First-principles data

ωB97M-V/SMD//B3LYP-D4 run on Si–Si bond scission by OH⁻ in water for the silicon model cluster Si(OH)F2–SiH3, 3 further explicit waters, etchant at 1 mol/L, an alternative to the lowest path found, associative path (remark: this method missed its lab check) finished: Gibbs energy of activation at 25 °C taken as the largest increase from the reactants or any preceding minimum = 50.5 kJ/mol